We ran r2SCAN+rVV10 on the reaction BCl3(g) → BCl2* + Cl* (dissociative adsorption; BCl2 goes to the Ge atom and Cl to the Sn atom) at neighbouring atoms of two dimers in one row (bare Ge and bare Sn) on H/Ge(001)-(2×1), H-covered everywhere but the reaction site (2.56 nm² cell) and found that its zero-point correction to the reaction energy (from the separated reactants to the product) is 0.02 eV.

When a complex of C in an interstitial position and substitutional Pt in Si (net spin 0 μB at charge 0 and 1 μB at charge -1, in a metastable form at charge -1) is calculated with DFT-r2SCAN (remark: the same atoms are lower as another defect; the spin is unsure; such barriers missed their lab check, and real ones can be far lower), the classical capture barrier from the configuration-coordinate curves (electron capture at charge 0) is 0.22 eV, the Marcus capture barrier (electron capture at charge 0) is 0.25 eV and the Marcus capture barrier (hole capture at charge -1) is 1.09 eV.

When an O atom (in C5H5MgO3; bonded to C and O; accepting an H bond from O; one of 2 alike) of the adsorbed product of the step O-Mg(C5H5)* + O3 → O-Mg(C5H5O3)* (earlier: MgCp2 binds at O-H and loses Cp as CpH) on α-cristobalite SiO2(101) with 4.9 single silanols per nm² (coverage 0.61 per nm²) is calculated with r2SCAN ΔSCF on r2SCAN+rVV10 geometries (remark: not checked against measurements; the product may have lower forms), the initial-state part of the O 1s shift (relative to O bonded to O in gaseous O3) is -1.45 eV.

When RhAl (space group Pm-3m) (in shear on (110) along [1-11], other stresses relaxed) is calculated with DFT-r2SCAN, the volume change (at 1.4% shear strain) is 0.0 %, the volume change (at 3.5% shear strain) is 0.1 %, the volume change (at 7% shear strain) is 0.4 %, the volume change (at 10.5% shear strain) is 0.6 %, the volume change (at 14% shear strain) is 1.0 % and the volume change (at 17.5% shear strain) is 1.4 %.

When the etch step *Ga + *AsH2 + HF(g) → *Ga-F + AsH3(g) (HF turning AsH2 into AsH3, with its F going to Ga; once the site has reacted with 2 HF) on bare In0.5Ga0.5As(110) (1.46 nm² cell) is calculated with HSE06-D3(BJ)//r2SCAN+rVV10 (remark: not checked against measurements; other bonds change too; the alloy is an ordered stand-in), the reaction energy (from the separated reactants to the separated products, at the best site found) is 0.64 eV.

When a complex of P replacing Si and Mg replacing Si in beta-Si$_3$N$_4$ (charge 0, spin 1/2, about C1 symmetry, nucleus: P with 4 N at 1.57 to 1.69 Å, part of the defect, 3.56 Å from the atom with the most spin) is calculated with DD-PBE0 on HSE06 geometries (remark: the isotropic part lacks core polarization), the isotropic ³¹P hyperfine coupling a is -4.77 MHz and the axial ³¹P hyperfine coupling b (A∥ = a + 2b) is 0.85 MHz.

We ran DFT-r2SCAN on a complex of Si replacing Al and Si replacing Al in AlAs (charge 0, Cs symmetry, local vibrational mode: the 2nd highest of 6 found about its light atoms, in a phonon gap) (remark: the defect has a further local mode, which wasn't calculated) and found that its share of the mode's kinetic energy (on the defect's Si with the longer distance to its nearest As) is 0.17, its share of the mode's kinetic energy (on an Al 2.92 Å from the defect's Si) is 0.16, its share of the mode's kinetic energy (on an Al 2.98 Å from the defect's Si) is 0.08, its share of the mode's kinetic energy (on a nearby Al) is 0.07, its share of the mode's kinetic energy (on an Al 2.96 Å from the defect's Si) is 0.06 and its share of the mode's kinetic energy (on an As 2.40 Å from the defect's Si) is 0.03.

When a complex of Zn replacing Ga and In replacing Ga in GaN (charge 0, spin 1/2, about Cs symmetry, nucleus: N with 2 Ga at 1.91 Å, 1 Zn at 1.98 Å and 1 In at 2.12 Å, 3.16 Å from the atom with the most spin) is calculated with DFT-HSE06, the isotropic ¹⁴N hyperfine coupling a is 8.28 MHz, the axial ¹⁴N hyperfine coupling b (A∥ = a + 2b) is 7.74 MHz, the quadrupole coupling eQVzz/h of ¹⁴N is 1.15 MHz, the field-gradient asymmetry η is 0.39, the net spin on the atom (in its Voronoi cell) is 0.151 electrons and the net s spin on the atom (in its PAW sphere) is 0.005 electrons.

We ran transition-state theory on r2SCAN+rVV10 on the ligand transfer F* + TiCl4 → Cl* + TiFCl3, which hands Cl to a top Hf atom (originally bonded to 6 F; already with 1 Cl in place of as many F) on HfF4(100) (1.52 nm² cell) (remark: this method missed its lab check on barriers; a lower path may exist; the barrier may be largely the molecule's release from another site; the products lie above the transition state) and found that its log10 of the rate of crossing the barrier in s⁻¹ (from the gas at 1 Torr, per free site, 150 °C) is -1.7, its log10 of the rate of crossing the barrier in s⁻¹ (from the gas at 1 Torr, per free site, 250 °C) is -1.3, its log10 of the rate of crossing the barrier in s⁻¹ (from the gas at 1 Torr, per free site, 350 °C) is -1.0, its log10 of the rate constant of crossing the barrier in s⁻¹ (from the adsorbed state, 150 °C) is 0.9, its log10 of the rate constant of crossing the barrier in s⁻¹ (from the adsorbed state, 250 °C) is 3.2 and its log10 of the rate constant of crossing the barrier in s⁻¹ (from the adsorbed state, 350 °C) is 4.9.

We ran LAK on r2SCAN geometries on an O atom (bonded to 3 In and 1 Ga; 3.84 Å from the defect) at an O vacancy (charge +2; the missing O was bonded to 1 In and 2 Ga; nearest metals Ga at 2.2 Å, Ga at 2.3 Å, In at 2.5 Å, Ga at 2.8 Å and Ga at 3.6 Å) in amorphous In-Ga oxide (In:Ga = 1:1) (remark: such values missed their lab check; a learned potential made the glass) and found that its quadrupole coupling C_Q of ¹⁷O is 1.89 MHz.

When the reaction Mo((CH3)3CN)2(N(CH3)2)2* → Mo((CH3)3CN)2(CH3NCH2)(N(CH3)2)* + H* on Mo(321) precovered with 5.4 CH3 per nm² (1.67 nm² cell) is calculated with rev-vdW-DF2 (remark: the barrier may be far too high, as the path may not begin at the reactant's lowest pose; the layer rearranges into a higher form than its reference, and a lower one may exist; the search may have missed a lower arrangement of the layer), the C-H distance in the transition state (breaking bond) is 1.42 Å, the magnitude of the transition state's imaginary frequency (rigid slab) is 977 cm-1, the net Bader charge on the adsorbate in the transition state is -2.19 e and the zero-point correction to the forward barrier is -0.15 eV.

We ran r2SCAN ΔSCF on r2SCAN+rVV10 geometries on a surface Hf atom (bonded to 5 O, and to Cl of the adsorbate; 1.7 Å below the adsorbate-free surface's top heavy atom) beside reacted HCl (split into Cl (on Hf) and H (on O)) on bare amorphous HfO2 (coverage 0.84 per nm²) (remark: its lab check passed, but had no case like this; one small patch, and a learned potential made the glass; its calibration, in a metal, may not carry over; other products may be lower; less sure for a transition metal in a compound) and found that its core-level Hf 4f7/2 binding energy (from the vacuum level of the adsorbate-free surface, calibrated to one measured line) is 22.08 eV.

We ran rev-vdW-DF2 on a bilayer of ZrSSe (S-Zr-Se from the bottom) on HfSe2 in AbC BaC stacking (sites lettered from the bottom, anions in capitals, strained to a common lattice) (remark: not checked against measurements) and found that its computed band gap is 0.4 eV.

We ran DD-PBE0 on r2SCAN geometries on Sn interstitial in a-La$_2$O$_3$ (charge +2, mean over cells) (remark: not checked against measurements; a learned potential made the glass; a saddle is unconfirmed; a lower path may be missing; the glass settles at the lowest site, which raises the barrier) and found that its barrier to migrate 10 Å from its lowest site is 5.10 eV.

When a regular Si-Si bond with added 2 H near the interface of SiO2 on relaxed Si0.25Ge0.75(001) (0.7 Å into the Si0.25Ge0.75 from interface 2) is calculated with DFT-r2SCAN (remark: one site in one model; one charge is only metastable; the passivant doesn't stay bonded at the defect; the same calculation in HSE06 missed its lab check), the transition level above valence band of Si0.25Ge0.75 (+2/0) is -1.64 eV.

When a free-standing 1.76 nm thick (100) film of TaN (space group Fm-3m) (8 atomic layers) is calculated with PBEsol on rescaled r2SCAN geometries (remark: not checked against measurements), the excess energy over the bulk crystal (0 K) is 0.066 eV/atom and the excess energy per nominal surface area (0 K) is 0.88 J/m².